Simulation summary

1. wurtzite InN in P63mc, V on In's site, charge +2, no free-carrier scattering, averaged over directions: r2SCAN + T-matrix and Boltzmann transport (remark: this method missed its lab check on dopants that give free carriers; the defect's scattering is probably a little low; the change in the bonds probably reaches beyond the atoms calculated) threshold defect concentration (lowering the lattice thermal conductivity at 300 K by 10%) 4.9e+18 cm⁻³, threshold defect concentration (lowering the lattice thermal conductivity at 300 K by 50%) 9.8e+19 cm⁻³
2. rutile SnO2 in P42/mnm, tetragonal, substitutional Cu on the Sn site, q = -1, 2 unpaired e⁻, directional avg., excl. free-carrier scattering: r2SCAN + T-matrix and Boltzmann transport (remark: this method missed its lab check on dopants that give free carriers; the defect's scattering is probably a little low; leaves out scattering by the defect's spin or reorientation) threshold defect concentration (lowering the lattice thermal conductivity at 300 K by 10%) 6.3e+19 cm⁻³, threshold defect concentration (lowering the lattice thermal conductivity at 300 K by 50%) 9.7e+20 cm⁻³
3. monoclinic HfO2 in P21/c, N on O's site, threefold O site, charge +4, 1 unpaired electron, N relaxed off the site, like an interstitial beside a vacancy, no free-carrier scattering, averaged over directions: PBEsol (partly with r2SCAN force constants) + T-matrix and Boltzmann transport (remark: the same calculation in r2SCAN missed its lab check on dopants that give free carriers; the defect's scattering is probably a little low; leaves out scattering by the defect's spin or reorientation; the host's anharmonic force constants fit less well than usual) threshold defect concentration (lowering the lattice thermal conductivity at 300 K by 10%) 2.5e+19 cm⁻³, threshold defect concentration (lowering the lattice thermal conductivity at 300 K by 50%) 3.7e+20 cm⁻³
4. monoclinic ZrO2 in P21/c, monoclinic, substitutional H on the O site, 3-fold O site, q = +1, no phonon-carrier scattering, isotropic average: HSE06 (partly with r2SCAN force constants) + T-matrix and Boltzmann transport (remark: the same calculation in r2SCAN missed its lab check on dopants that give free carriers; the defect's scattering is probably a little low; the host's anharmonic force constants fit less well than usual) threshold defect concentration (lowering the lattice thermal conductivity at 300 K by 10%) 1.9e+20 cm⁻³
5. wurtzite ZnO in P63mc, hexagonal, interstitial Fe atom, q = +3, 5 unpaired e⁻, directional avg., excl. free-carrier scattering: r2SCAN + T-matrix and Boltzmann transport (remark: this method missed its lab check on dopants that give free carriers; the defect's scattering is probably a little low; leaves out scattering by the defect's spin or reorientation) threshold defect concentration (lowering the lattice thermal conductivity at 300 K by 10%) 4e+18 cm⁻³, threshold defect concentration (lowering the lattice thermal conductivity at 300 K by 50%) 6.3e+19 cm⁻³
6. zincblende BP in F-43m, cubic, substitutional H on the P site, charge state -1, 1 unpaired electron, off-center H, free-carrier scattering neglected: HSE06 (partly with r2SCAN force constants) + T-matrix and Boltzmann transport (remark: the same calculation in r2SCAN missed its lab check on dopants that give free carriers; leaves out scattering by the defect's spin or reorientation; from a small supercell, whose images affect the defect strongly) threshold defect concentration (lowering the lattice thermal conductivity at 300 K by 10%) 2.3e+18 cm⁻³, threshold defect concentration (lowering the lattice thermal conductivity at 300 K by 50%) 3.2e+19 cm⁻³
7. zincblende AlSb, substitutional Fe on the Al site, uncharged, 5 unpaired e⁻: r2SCAN + T-matrix and Boltzmann transport (remark: this method missed its lab check; leaves out scattering by the defect's spin or reorientation) threshold defect concentration (lowering the lattice thermal conductivity at 300 K by 10%) 1.2e+19 cm⁻³, threshold defect concentration (lowering the lattice thermal conductivity at 300 K by 50%) 1.6e+20 cm⁻³